Calculated properties

Al [Fm-3m], under a constant hydrostatic pressure of 8 GPa, in tension along [111], other stresses relaxed, stress and strain counted from the hydrostatic state
functional: r2SCAN
length of the most stretched Al–Al bond at 0% tensile strain: 2.752 Å
length of the most stretched Al–Al bond at 1% tensile strain: 2.768 Å
length of the most stretched Al–Al bond at 2.5% tensile strain: 2.793 Å
length of the most stretched Al–Al bond at 5% tensile strain: 2.835 Å
length of the most stretched Al–Al bond at 7.5% tensile strain: 2.878 Å
length of the most stretched Al–Al bond at 10% tensile strain: 2.922 Å